Calculated properties

With harmonic transition-state theory on RPBE//rev-vdW-DF2, we obtain for the reaction Ru(EtCp)(dmpd)* → Ru(cyclo[C(CHCH3)CHCHCHCH])(dmpd)* + H* on Ru(0001) precovered with 7.5 O per nm² (1.59 nm² cell, dmpd: 2,4-dimethylpentadienyl) (remark: the barrier may be too high, as the path starts above the reactants' lowest state; any barrier to entering the layer is left out; may be too fast, as any rise to the separated fragments isn't counted) a log10 of the reactive sticking coefficient at 300 °C, neglecting site blocking by the layer of -18.2.